Task: estimate the B2GP-PLYP-D3(BJ)//ωB97X-D3(BJ) result for electron-impact ion-pair formation from gas-phase AlH3 giving AlH2⁺ and H⁻ (remark: not checked against measurements).
Answer: 0 K thermochemical threshold energy 10.06 eV

Q: What does r²SCAN ΔSCF give for a Zr atom (bonded to 6 O at 2.04 to 2.45 Å and 1 Pt at 2.81 Å; 2.8 Å into the amorphous ZrO2 from the electrode's outer plane) in a stack of amorphous ZrO2 between Pt(111) electrodes (remark: atoms' shifts narrowly missed their lab check; one small model of the interface; the oxide's binding energies are probably too high)?
A: The Zr 3d binding-energy shift from gaseous ZrF4 (Fermi-level reference for the solid, vacuum-level reference for the gas) is -9.75 eV.

Task: estimate the LAK on r²SCAN geometries result for an In atom (with a share of the trapped electrons; neighbours O at 2.13, 2.17 and 2.25 Å; nearest metal In at 2.95 Å; 1.88 Å from the defect) at an O vacancy holding one H (charge -1; as H on metal; the missing O was bonded to 3 In and 1 Zn; nearest metals In at 1.9 Å, In at 2.2 Å, In at 2.2 Å, In at 2.4 Å and Zn at 2.9 Å) in a-InGaZnO (In:Ga:Zn = 4:2:3) (remark: such values missed their lab check, which had only other elements; a learned potential made the glass; it may ionize in a larger cell; metals trap two of the electrons, and in HSE06 such forms are almost never as stable as charge +1).
Answer: C_Q (e²qQ/h) of ¹¹⁵In -237 MHz and EFG tensor asymmetry 0.58

Q: What does transition-state theory on r²SCAN+rVV10 give for the reaction Mo(NtBu)2(NMe2)2 → Mo(NtBu)2(NMe2)* + NMe2* (Mo(NtBu)2(NMe2)2 = bis(tert-butylimido)bis(dimethylamido)molybdenum) at a full inhibitor layer of acetylacetone (enol) (bound by Hacac → C5H7O2* + ½ H2; 3.3 per nm²) on clean Mo(110) (supercell area 1.54 nm², p_gas = 10 Pa) (remark: not checked against measurements; from a constrained structure, not a true saddle; with estimated vibrations)?
A: The log₁₀ of the Arrhenius prefactor for the surface reaction starting from the adsorbed state, in s⁻¹, at 250 °C is 8.5 and the log10(k/s⁻¹) from the adsorbed state at 250 °C is -42.0.